When the nearest metal to an H on metal at an O vacancy holding one H (charge -1; with two electrons trapped on metals) in amorphous Ga-Zn oxide (Ga:Zn = 1:1) is calculated with LAK on r²SCAN geometries (remark: such values missed their lab check; a learned potential made the glass; some sites may ionize in a larger cell; some sites aren't minima in HSE06; some sites include a lasting rearrangement of the glass), the mean absolute ⁶⁷Zn NQCC (C_Q) across 11 sites where that atom is Zn is 27.0 MHz, the smallest absolute ⁶⁷Zn NQCC (C_Q) of 11 sites with Zn in that position is 16.7 MHz, the ⁶⁷Zn C_Q magnitude (max of 11 Zn sites) is 42.0 MHz and the standard deviation (1σ) of the magnitude of the ⁶⁷Zn quadrupolar coupling constant C_Q over 11 Zn sites is 7.2 MHz.